Calculated properties

At the GGA-PBEsol level, ZrTiSiGe (Pmmm) (superlattice period 1 + 1) shows a theoretical density of 6.036 g/cm3, a nearest-neighbor distance averaged over all atoms of 2.701 Å, a lattice parameter along the a axis of 3.790 Å, a lattice parameter b of 3.849 Å, a lattice parameter c of 4.521 Å and a mean separation ⟨d⟩ between germanium and its 12 closest neighbors of 2.873 Å. At the r²SCAN level, Pb2Si5Ge5 (Pm) (1 + 1 superlattice) shows a theoretical density of 5.280 g/cm3, a nearest-neighbor distance averaged over all atoms of 2.442 Å, a lattice parameter along the a axis of 7.101 Å, a lattice parameter b of 4.074 Å, a lattice parameter c of 9.980 Å and a conventional-cell β of 90.32 deg. At the r²SCAN level, Ir2SnGe (P-3m1) (4 + 4 superlattice) shows a theoretical density of 13.36 g/cm3, a nearest-neighbor distance averaged over all atoms of 2.614 Å, a lattice parameter along the a axis of 3.839 Å, a lattice parameter c of 22.43 Å, a mean separation ⟨d⟩ between tin and its 6 closest neighbors of 2.657 Å and a mean separation ⟨d⟩ between germanium and its 6 closest neighbors of 2.589 Å. According to r²SCAN, TaVCo2Ni2Si6 (Pm) (superlattice period 1 + 1) has a theoretical density of 6.547 g/cm3, a nearest-neighbor distance averaged over all atoms of 2.318 Å, a lattice parameter along the a axis of 6.617 Å, a lattice parameter b of 3.820 Å, a lattice parameter c of 6.747 Å and a conventional-cell β of 109.1 deg. At the HSE06 level, Be4IrAl (F-43m) shows a theoretical density of 7.549 g/cm3, a nearest-neighbor distance averaged over all atoms of 2.272 Å, a lattice parameter along the a axis of 6.078 Å and a mean separation ⟨d⟩ between iridium and its 16 closest neighbors of 2.548 Å. At the HSE06 level, Cd4MgHgSe4Te2 (Pmm2) (superlattice period 1 + 1) shows a theoretical density of 5.616 g/cm3, a nearest-neighbor distance averaged over all atoms of 2.684 Å, a lattice parameter along the a axis of 4.437 Å, a lattice parameter b of 4.442 Å, a lattice parameter c of 18.69 Å and a mean separation ⟨d⟩ between mercury and its 4 closest neighbors of 2.750 Å. At the r²SCAN level, Sr3Pb3N2Bi2 (P-6m2) (superlattice period 1 + 1) shows a theoretical density of 7.910 g/cm3, a nearest-neighbor distance averaged over all atoms of 2.711 Å, a lattice parameter along the a axis of 7.201 Å, a lattice parameter c of 6.220 Å, a mean separation ⟨d⟩ between strontium and its 2 closest neighbors of 2.528 Å and a mean separation ⟨d⟩ between lead and its 2 closest neighbors of 2.464 Å. At the r²SCAN level, Ta3W3Au2 (R32) (1 + 1 superlattice) shows a theoretical density of 18.34 g/cm3, a nearest-neighbor distance averaged over all atoms of 2.632 Å, a lattice parameter along the a axis of 7.252 Å, a lattice parameter c of 8.873 Å, a mean separation ⟨d⟩ between tantalum and its 14 closest neighbors of 2.986 Å and a mean separation ⟨d⟩ between tungsten and its 14 closest neighbors of 2.974 Å. At the r²SCAN level, VRh (Cmmm) shows a theoretical density of 9.546 g/cm3, a nearest-neighbor distance averaged over all atoms of 2.481 Å, a lattice parameter along the a axis of 5.730 Å, a lattice parameter b of 6.693 Å, a lattice parameter c of 2.791 Å and a mean separation ⟨d⟩ between rhodium and its 13 closest neighbors of 2.717 Å. At the r²SCAN level, AuAlZn (P4/mmm) (superlattice period 4 + 4) shows a theoretical density of 8.863 g/cm3, a nearest-neighbor distance averaged over all atoms of 2.592 Å, a lattice parameter along the a axis of 4.253 Å, a lattice parameter c of 23.98 Å, a mean separation ⟨d⟩ between aluminum and its 4 closest neighbors of 2.593 Å and a mean separation ⟨d⟩ between zinc and its 4 closest neighbors of 2.610 Å. According to r²SCAN, Hf2As (I4/mmm) has a theoretical density of 12.61 g/cm3, a nearest-neighbor distance averaged over all atoms of 2.746 Å, a lattice parameter along the a axis of 3.898 Å, a lattice parameter c of 14.97 Å and a mean separation ⟨d⟩ between hafnium and its 5 closest neighbors of 2.791 Å. At the r²SCAN level, ZrTiMo2Mg2C2 (P3m1) (superlattice period 1 + 1) shows a theoretical density of 5.356 g/cm3, a nearest-neighbor distance averaged over all atoms of 2.354 Å, a lattice parameter along the a axis of 3.113 Å, a lattice parameter c of 14.91 Å, a mean separation ⟨d⟩ between titanium and its 3 closest neighbors of 2.104 Å and a mean separation ⟨d⟩ between zirconium and its 3 closest neighbors of 2.250 Å. At the GGA-PBEsol level, Ni6CuAu (P2/c) (superlattice period 2 + 2) shows a theoretical density of 11.18 g/cm3, a nearest-neighbor distance averaged over all atoms of 2.456 Å, a lattice parameter along the a axis of 4.375 Å, a lattice parameter b of 5.071 Å, a lattice parameter c of 8.337 Å and a conventional-cell β of 100.4 deg. According to HSE06, Cs2LuScTe4 (R-3m) (2 + 2 superlattice) has a theoretical density of 5.546 g/cm3, a nearest-neighbor distance averaged over all atoms of 3.211 Å, a lattice parameter along the a axis of 4.415 Å, a lattice parameter c of 106.0 Å, a mean separation ⟨d⟩ between lutetium and its 6 closest neighbors of 3.054 Å and a mean separation ⟨d⟩ between scandium and its 6 closest neighbors of 2.988 Å. According to r²SCAN, Ni3Sb (Pm-3m) has a theoretical density of 9.819 g/cm3, a nearest-neighbor distance averaged over all atoms of 2.611 Å, a lattice parameter along the a axis of 3.693 Å and a mean separation ⟨d⟩ between antimony and its 12 closest neighbors of 2.611 Å. At the GGA-PBEsol level, W2Co5Ir5 (Pmma) (2 + 2 superlattice) shows a theoretical density of 17.66 g/cm3, a nearest-neighbor distance averaged over all atoms of 2.528 Å, a lattice parameter along the a axis of 11.22 Å, a lattice parameter b of 3.764 Å, a lattice parameter c of 7.227 Å and a mean separation ⟨d⟩ between iridium and its 12 closest neighbors of 2.662 Å. At the r²SCAN level, Ba3Ca3S5 (C2/m) (superlattice period 2 + 2) shows a theoretical density of 3.439 g/cm3, a nearest-neighbor distance averaged over all atoms of 2.981 Å, a lattice parameter along the a axis of 7.404 Å, a lattice parameter b of 12.81 Å, a lattice parameter c of 14.31 Å and a conventional-cell β of 99.90 deg. According to r²SCAN, Hg3ZnSeSTe2 (P3m1) (superlattice period 2 + 2) has a theoretical density of 7.170 g/cm3, a nearest-neighbor distance averaged over all atoms of 2.598 Å, a lattice parameter along the a axis of 4.380 Å, a lattice parameter c of 28.82 Å, a mean separation ⟨d⟩ between sulfur and its 4 closest neighbors of 2.594 Å and a mean separation ⟨d⟩ between selenium and its 4 closest neighbors of 2.663 Å. At the HSE06+D3 level, PNBrCl (Cm) (superlattice period 1 + 1) shows a theoretical density of 2.484 g/cm3, a nearest-neighbor distance averaged over all atoms of 1.824 Å, a lattice parameter along the a axis of 7.063 Å, a lattice parameter b of 12.36 Å, a lattice parameter c of 4.912 Å and a conventional-cell β of 90.29 deg. According to r²SCAN, SrCaNi2Sn2Ge4 (Amm2) (superlattice period 1 + 1) has a theoretical density of 6.266 g/cm3, a nearest-neighbor distance averaged over all atoms of 2.597 Å, a lattice parameter along the a axis of 6.330 Å, a lattice parameter b of 6.344 Å, a lattice parameter c of 10.20 Å and a mean separation ⟨d⟩ between strontium and its 17 closest neighbors of 3.419 Å. According to r²SCAN, Ag2Au2SnGeO4 (C2) (superlattice period 1 + 1) has a theoretical density of 8.739 g/cm3, a nearest-neighbor distance averaged over all atoms of 2.044 Å, a lattice parameter along the a axis of 8.076 Å, a lattice parameter b of 9.117 Å, a lattice parameter c of 5.764 Å and a conventional-cell β of 129.2 deg. At the r²SCAN level, Nb6AlSb (Pm-3) (1 + 1 superlattice) shows a theoretical density of 8.178 g/cm3, a nearest-neighbor distance averaged over all atoms of 2.643 Å, a lattice parameter along the a axis of 5.234 Å, a mean separation ⟨d⟩ between aluminum and its 12 closest neighbors of 2.911 Å and a mean separation ⟨d⟩ between antimony and its 12 closest neighbors of 2.941 Å. At the r2SCAN+D3(BJ) level, TaSeS (P3m1) (3 + 3 superlattice) shows a theoretical density of 7.800 g/cm3, a nearest-neighbor distance averaged over all atoms of 2.522 Å, a lattice parameter along the a axis of 3.385 Å, a lattice parameter c of 18.80 Å, a mean separation ⟨d⟩ between selenium and its 3 closest neighbors of 2.585 Å and a mean separation ⟨d⟩ between sulfur and its 3 closest neighbors of 2.475 Å. According to r²SCAN, AlGaTe2 (P4/nmm) (superlattice period 4 + 4) has a theoretical density of 5.777 g/cm3, a nearest-neighbor distance averaged over all atoms of 2.828 Å, a lattice parameter along the a axis of 4.146 Å, a lattice parameter c of 23.54 Å, a mean separation ⟨d⟩ between gallium and its 6 closest neighbors of 2.965 Å and a mean separation ⟨d⟩ between aluminum and its 6 closest neighbors of 2.911 Å. According to r²SCAN, Nb10CuAg (Cmmm) (1 + 1 superlattice) has a theoretical density of 8.747 g/cm3, a nearest-neighbor distance averaged over all atoms of 2.782 Å, a lattice parameter along the a axis of 4.600 Å, a lattice parameter b of 13.44 Å, a lattice parameter c of 6.759 Å and a mean separation ⟨d⟩ between copper and its 14 closest neighbors of 3.001 Å. According to r2SCAN+D3(BJ), WMoP2Br2 (P3m1) has a theoretical density of 7.280 g/cm3, a nearest-neighbor distance averaged over all atoms of 2.494 Å, a lattice parameter along the a axis of 3.231 Å, a lattice parameter c of 12.65 Å and a mean separation ⟨d⟩ between phosphorus and its 3 closest neighbors of 2.438 Å. At the r²SCAN level, LiCu2Pd2In (Imm2) (superlattice period 1 + 1) shows a theoretical density of 8.319 g/cm3, a nearest-neighbor distance averaged over all atoms of 2.591 Å, a lattice parameter along the a axis of 4.804 Å, a lattice parameter b of 5.519 Å, a lattice parameter c of 6.951 Å and a mean separation ⟨d⟩ between copper and its 6 closest neighbors of 2.483 Å. According to HSE06, SrCaF4 (P4/mmm) (superlattice period 3 + 3) has a theoretical density of 3.765 g/cm3, a nearest-neighbor distance averaged over all atoms of 2.435 Å, a lattice parameter along the a axis of 3.982 Å, a lattice parameter c of 17.00 Å, a mean separation ⟨d⟩ between calcium and its 8 closest neighbors of 2.404 Å and a mean separation ⟨d⟩ between strontium and its 8 closest neighbors of 2.484 Å. At the r²SCAN level, Hf2Ti2In (Pmmn) (superlattice period 2 + 2) shows a theoretical density of 9.380 g/cm3, a nearest-neighbor distance averaged over all atoms of 2.935 Å, a lattice parameter along the a axis of 4.045 Å, a lattice parameter b of 15.41 Å, a lattice parameter c of 6.448 Å and a mean separation ⟨d⟩ between titanium and its 12 closest neighbors of 3.025 Å. According to r²SCAN, PtAuIn3 (P2/m) (1 + 1 superlattice) has a theoretical density of 11.48 g/cm3, a nearest-neighbor distance averaged over all atoms of 2.760 Å, a lattice parameter along the a axis of 5.752 Å, a lattice parameter b of 4.531 Å, a lattice parameter c of 8.187 Å and a conventional-cell β of 93.04 deg. At the r²SCAN level, HfTi2N (Cmc2_1) shows a theoretical density of 8.053 g/cm3, a nearest-neighbor distance averaged over all atoms of 2.125 Å, a lattice parameter along the a axis of 3.125 Å, a lattice parameter b of 15.38 Å, a lattice parameter c of 4.945 Å and an average distance from Ti to the nearest atom of 2.094 Å. According to r²SCAN, Zn4Ga2MgAl (C2/m) (superlattice period 1 + 1) has a theoretical density of 5.869 g/cm3, a nearest-neighbor distance averaged over all atoms of 2.748 Å, a lattice parameter along the a axis of 9.368 Å, a lattice parameter b of 2.900 Å, a lattice parameter c of 9.507 Å and a conventional-cell β of 97.79 deg.